First-principles data

1. MgHfO3 in R3c, holes: HSE06 + spin-orbit coupling thermopower at 600 K for a doping level of 1e+18 cm⁻³ 830 μV/K, thermopower at 600 K for a doping level of 1e+19 cm⁻³ 632 μV/K, thermopower at 600 K for a doping level of 1e+20 cm⁻³ 434 μV/K, thermopower at 600 K for a doping level of 1e+21 cm⁻³ 244 μV/K
2. Ge in P43212, electrons: HSE06 + spin-orbit coupling thermopower at 600 K for a doping level of 1e+18 cm⁻³ -454 μV/K, thermopower at 600 K for a doping level of 1e+19 cm⁻³ -267 μV/K, thermopower at 600 K for a doping level of 1e+20 cm⁻³ -149 μV/K, thermopower at 600 K for a doping level of 1e+21 cm⁻³ -98 μV/K
3. KSn2(PO4)3 in R-3, holes: HSE06 + spin-orbit coupling (remark: The holes are so heavy that they may hop rather than move in bands, which the calculation assumes) thermopower at 600 K for a doping level of 1e+18 cm⁻³ 828 μV/K, thermopower at 600 K for a doping level of 1e+19 cm⁻³ 630 μV/K, thermopower at 600 K for a doping level of 1e+20 cm⁻³ 432 μV/K, thermopower at 600 K for a doping level of 1e+21 cm⁻³ 233 μV/K
4. HfMgBi$_2$O$_6$ in R3, free holes: HSE06 + spin-orbit coupling thermopower at 600 K for a doping level of 1e+18 cm⁻³ 840 μV/K, thermopower at 600 K for a doping level of 1e+19 cm⁻³ 641 μV/K, thermopower at 600 K for a doping level of 1e+20 cm⁻³ 443 μV/K, thermopower at 600 K for a doping level of 1e+21 cm⁻³ 245 μV/K
5. TeSe5 in C2, electrons: HSE06 + spin-orbit coupling thermopower at 600 K for a doping level of 1e+18 cm⁻³ -479 μV/K, thermopower at 600 K for a doping level of 1e+19 cm⁻³ -288 μV/K, thermopower at 600 K for a doping level of 1e+20 cm⁻³ -146 μV/K, thermopower at 600 K for a doping level of 1e+21 cm⁻³ -87 μV/K
6. Pb$_2$K$_2$Ge$_2$O$_7$ in P$\bar{3}$, CB electrons: r2SCAN + spin-orbit coupling thermopower at 600 K for a doping level of 1e+18 cm⁻³ -592 μV/K, thermopower at 600 K for a doping level of 1e+19 cm⁻³ -395 μV/K, thermopower at 600 K for a doping level of 1e+20 cm⁻³ -208 μV/K, thermopower at 600 K for a doping level of 1e+21 cm⁻³ -83 μV/K
7. rubidium hexafluorobromate(V) in R$\bar{3}$m, free holes: r2SCAN + spin-orbit coupling (remark: The holes are so heavy that they may hop rather than move in bands, which the calculation assumes) thermopower at 600 K for a doping level of 1e+18 cm⁻³ 822 μV/K, thermopower at 600 K for a doping level of 1e+19 cm⁻³ 623 μV/K, thermopower at 600 K for a doping level of 1e+20 cm⁻³ 425 μV/K, thermopower at 600 K for a doping level of 1e+21 cm⁻³ 226 μV/K
8. CuLaBaS$_3$ in Pnma, free holes: r2SCAN + spin-orbit coupling (remark: The undoped crystal's own electrons and holes change the coefficient by 10 μV/K or more up to 10¹⁸ per cm³ at 900 K, and the second set's often at heavier doping and lower temperature too. Those values hang on the gap, and on giving electrons and holes the same relaxation time. r2SCAN usually makes a gap too narrow. HSE06 gives these bands a gap of 1.92 eV) thermopower at 600 K for a doping level of 1e+18 cm⁻³ 739 μV/K, thermopower at 600 K for a doping level of 1e+19 cm⁻³ 541 μV/K, thermopower at 600 K for a doping level of 1e+20 cm⁻³ 349 μV/K, thermopower at 600 K for a doping level of 1e+21 cm⁻³ 182 μV/K
9. SrAl2SiO3N2 in P212121, holes: r2SCAN + spin-orbit coupling (remark: The holes are so heavy that they may hop rather than move in bands, which the calculation assumes) thermopower at 600 K for a doping level of 1e+18 cm⁻³ 772 μV/K, thermopower at 600 K for a doping level of 1e+19 cm⁻³ 573 μV/K, thermopower at 600 K for a doping level of 1e+20 cm⁻³ 375 μV/K, thermopower at 600 K for a doping level of 1e+21 cm⁻³ 178 μV/K
10. KAs$_4$O$_6$Br in P6/mmm, free holes: r2SCAN + spin-orbit coupling thermopower at 600 K for a doping level of 1e+18 cm⁻³ 704 μV/K, thermopower at 600 K for a doping level of 1e+19 cm⁻³ 505 μV/K, thermopower at 600 K for a doping level of 1e+20 cm⁻³ 308 μV/K, thermopower at 600 K for a doping level of 1e+21 cm⁻³ 122 μV/K
11. rock-salt ZnO in Fm-3m, holes: r2SCAN + spin-orbit coupling thermopower at 600 K for a doping level of 1e+18 cm⁻³ 865 μV/K, thermopower at 600 K for a doping level of 1e+19 cm⁻³ 667 μV/K, thermopower at 600 K for a doping level of 1e+20 cm⁻³ 468 μV/K, thermopower at 600 K for a doping level of 1e+21 cm⁻³ 272 μV/K
12. BaCaGaF7 in P2/c, electrons: r2SCAN + spin-orbit coupling thermopower at 600 K for a doping level of 1e+18 cm⁻³ -516 μV/K, thermopower at 600 K for a doping level of 1e+19 cm⁻³ -320 μV/K, thermopower at 600 K for a doping level of 1e+20 cm⁻³ -136 μV/K
13. Ga2Si2O7 in P21/c, holes: r2SCAN + spin-orbit coupling (remark: The holes are so heavy that they may hop rather than move in bands, which the calculation assumes) thermopower at 600 K for a doping level of 1e+18 cm⁻³ 854 μV/K, thermopower at 600 K for a doping level of 1e+19 cm⁻³ 655 μV/K, thermopower at 600 K for a doping level of 1e+20 cm⁻³ 457 μV/K, thermopower at 600 K for a doping level of 1e+21 cm⁻³ 257 μV/K
14. Rb$_2$H$_7$P$_3$O$_9$ in P$\bar{1}$, free holes: r2SCAN + spin-orbit coupling (remark: The holes are so heavy that they may hop rather than move in bands, which the calculation assumes) thermopower at 600 K for a doping level of 1e+18 cm⁻³ 804 μV/K, thermopower at 600 K for a doping level of 1e+19 cm⁻³ 605 μV/K, thermopower at 600 K for a doping level of 1e+20 cm⁻³ 407 μV/K, thermopower at 600 K for a doping level of 1e+21 cm⁻³ 206 μV/K
15. Zn$_2$Cu$_2$Mg$_3$P$_4$ in P$\bar{3}$m1, free holes: r2SCAN + spin-orbit coupling (remark: The undoped crystal's own electrons and holes change the coefficient by 10 μV/K or more up to 10²⁰ per cm³ at 300 K, up to 10²⁰ at 600 K and up to 10²⁰ at 900 K, and the second set's often at heavier doping and lower temperature too. Those values, of which some even have their sign reversed, hang on the overlap, and on giving electrons and holes the same relaxation time. r2SCAN can close a real gap. HSE06 gives these bands a gap of 0.13 eV) thermopower at 600 K for a doping level of 1e+18 cm⁻³ -13 μV/K, thermopower at 600 K for a doping level of 1e+19 cm⁻³ -10 μV/K, thermopower at 600 K for a doping level of 1e+20 cm⁻³ 18 μV/K, thermopower at 600 K for a doping level of 1e+21 cm⁻³ 40 μV/K
16. TeO2 in P-1, holes: HSE06 + spin-orbit coupling thermopower at 600 K for a doping level of 1e+18 cm⁻³ 758 μV/K, thermopower at 600 K for a doping level of 1e+19 cm⁻³ 559 μV/K, thermopower at 600 K for a doping level of 1e+20 cm⁻³ 361 μV/K, thermopower at 600 K for a doping level of 1e+21 cm⁻³ 160 μV/K
17. iridium triantimonide in Im$\bar{3}$, free holes: HSE06 + spin-orbit coupling thermopower at 600 K for a doping level of 1e+18 cm⁻³ 293 μV/K, thermopower at 600 K for a doping level of 1e+19 cm⁻³ 130 μV/K, thermopower at 600 K for a doping level of 1e+20 cm⁻³ 47 μV/K
18. Sr$_2$Ba$_2$P$_2$O in I4/mmm, free holes: HSE06 + spin-orbit coupling thermopower at 600 K for a doping level of 1e+18 cm⁻³ 550 μV/K, thermopower at 600 K for a doping level of 1e+19 cm⁻³ 356 μV/K, thermopower at 600 K for a doping level of 1e+20 cm⁻³ 188 μV/K, thermopower at 600 K for a doping level of 1e+21 cm⁻³ 97 μV/K
19. Bi$_4$Ba$_8$O$_{17}$ in P1, CB electrons: r2SCAN + spin-orbit coupling (remark: The undoped crystal's own electrons and holes change the coefficient by 10 μV/K or more up to 10¹⁸ per cm³ at 900 K, and the second set's often at heavier doping and lower temperature too. Those values hang on the gap, and on giving electrons and holes the same relaxation time. r2SCAN usually makes a gap too narrow. HSE06 gives these bands a gap of 1.60 eV) thermopower at 600 K for a doping level of 1e+18 cm⁻³ -582 μV/K, thermopower at 600 K for a doping level of 1e+19 cm⁻³ -384 μV/K, thermopower at 600 K for a doping level of 1e+20 cm⁻³ -193 μV/K, thermopower at 600 K for a doping level of 1e+21 cm⁻³ -28 μV/K
20. ScGaB$_2$O$_6$ in R$\bar{3}$, CB electrons: r2SCAN + spin-orbit coupling thermopower at 600 K for a doping level of 1e+18 cm⁻³ -862 μV/K, thermopower at 600 K for a doping level of 1e+19 cm⁻³ -664 μV/K, thermopower at 600 K for a doping level of 1e+20 cm⁻³ -466 μV/K, thermopower at 600 K for a doping level of 1e+21 cm⁻³ -271 μV/K
21. LiNbO3-type zinc metastannate, free holes: HSE06 + spin-orbit coupling thermopower at 600 K for a doping level of 1e+18 cm⁻³ 831 μV/K, thermopower at 600 K for a doping level of 1e+19 cm⁻³ 633 μV/K, thermopower at 600 K for a doping level of 1e+20 cm⁻³ 435 μV/K, thermopower at 600 K for a doping level of 1e+21 cm⁻³ 238 μV/K
22. ZnCdMg$_2$O$_4$ in I$\bar{4}$2m, free holes: HSE06 + spin-orbit coupling thermopower at 600 K for a doping level of 1e+18 cm⁻³ 781 μV/K, thermopower at 600 K for a doping level of 1e+19 cm⁻³ 582 μV/K, thermopower at 600 K for a doping level of 1e+20 cm⁻³ 386 μV/K, thermopower at 600 K for a doping level of 1e+21 cm⁻³ 203 μV/K
23. RbC$_2$N$_7$O$_6$ in P$\bar{1}$, CB electrons: HSE06 + spin-orbit coupling (remark: The electrons are so heavy that they may hop rather than move in bands, which the calculation assumes) thermopower at 600 K for a doping level of 1e+18 cm⁻³ -764 μV/K, thermopower at 600 K for a doping level of 1e+19 cm⁻³ -566 μV/K, thermopower at 600 K for a doping level of 1e+20 cm⁻³ -367 μV/K, thermopower at 600 K for a doping level of 1e+21 cm⁻³ -168 μV/K
24. MoO3 in Pc, holes: HSE06 + spin-orbit coupling thermopower at 600 K for a doping level of 1e+18 cm⁻³ 707 μV/K, thermopower at 600 K for a doping level of 1e+19 cm⁻³ 509 μV/K, thermopower at 600 K for a doping level of 1e+20 cm⁻³ 310 μV/K, thermopower at 600 K for a doping level of 1e+21 cm⁻³ 114 μV/K
25. MoZnN$_2$ in P6$_3$mc, CB electrons: HSE06 + spin-orbit coupling thermopower at 600 K for a doping level of 1e+18 cm⁻³ -536 μV/K, thermopower at 600 K for a doping level of 1e+19 cm⁻³ -435 μV/K, thermopower at 600 K for a doping level of 1e+20 cm⁻³ -245 μV/K, thermopower at 600 K for a doping level of 1e+21 cm⁻³ -94 μV/K
26. strontium hexafluorogermanate in R$\bar{3}$, CB electrons: r2SCAN + spin-orbit coupling thermopower at 600 K for a doping level of 1e+18 cm⁻³ -525 μV/K, thermopower at 600 K for a doping level of 1e+19 cm⁻³ -329 μV/K, thermopower at 600 K for a doping level of 1e+20 cm⁻³ -148 μV/K
27. LaScO2S in P4mm, electrons: r2SCAN + spin-orbit coupling thermopower at 600 K for a doping level of 1e+18 cm⁻³ -664 μV/K, thermopower at 600 K for a doping level of 1e+19 cm⁻³ -466 μV/K, thermopower at 600 K for a doping level of 1e+20 cm⁻³ -276 μV/K, thermopower at 600 K for a doping level of 1e+21 cm⁻³ -136 μV/K
28. GeSb2Te4 in Pbam, electrons: r2SCAN + spin-orbit coupling (remark: The undoped crystal's own electrons and holes change the coefficient by 10 μV/K or more up to 10¹⁸ per cm³ at 300 K, up to 10¹⁹ at 600 K and up to 10²⁰ at 900 K, and the second set's often at heavier doping and lower temperature too. Those values hang on the gap, and on giving electrons and holes the same relaxation time. r2SCAN usually makes a gap too narrow. HSE06 gives these bands a gap of 0.38 eV) thermopower at 600 K for a doping level of 1e+18 cm⁻³ -29 μV/K, thermopower at 600 K for a doping level of 1e+19 cm⁻³ -116 μV/K, thermopower at 600 K for a doping level of 1e+20 cm⁻³ -167 μV/K, thermopower at 600 K for a doping level of 1e+21 cm⁻³ -70 μV/K
29. PbSe$_2$O$_6$ in P2$_1$/c, CB electrons: r2SCAN + spin-orbit coupling thermopower at 600 K for a doping level of 1e+18 cm⁻³ -623 μV/K, thermopower at 600 K for a doping level of 1e+19 cm⁻³ -426 μV/K, thermopower at 600 K for a doping level of 1e+20 cm⁻³ -234 μV/K, thermopower at 600 K for a doping level of 1e+21 cm⁻³ -79 μV/K
30. Al$_2$SeO$_6$ in Pnnm, free holes: HSE06 + spin-orbit coupling thermopower at 600 K for a doping level of 1e+18 cm⁻³ 670 μV/K, thermopower at 600 K for a doping level of 1e+19 cm⁻³ 472 μV/K, thermopower at 600 K for a doping level of 1e+20 cm⁻³ 277 μV/K, thermopower at 600 K for a doping level of 1e+21 cm⁻³ 107 μV/K
31. ZrSnO4 in C2/c, holes: HSE06 + spin-orbit coupling thermopower at 600 K for a doping level of 1e+18 cm⁻³ 809 μV/K, thermopower at 600 K for a doping level of 1e+19 cm⁻³ 611 μV/K, thermopower at 600 K for a doping level of 1e+20 cm⁻³ 416 μV/K, thermopower at 600 K for a doping level of 1e+21 cm⁻³ 239 μV/K
32. BeCdSe$_2$ in Cm, free holes: r2SCAN + spin-orbit coupling thermopower at 600 K for a doping level of 1e+18 cm⁻³ 577 μV/K, thermopower at 600 K for a doping level of 1e+19 cm⁻³ 381 μV/K, thermopower at 600 K for a doping level of 1e+20 cm⁻³ 200 μV/K, thermopower at 600 K for a doping level of 1e+21 cm⁻³ 70 μV/K